Within VASP (LDA), the Al primary knock-on atom in GaAs strained by +1.5% is found to have a displacement threshold of 7.46 eV, an electron threshold energy for knock-on displacement of 84.7 keV, a FP formation energy of 4.06 eV and an Ea (return) of 0.405 eV.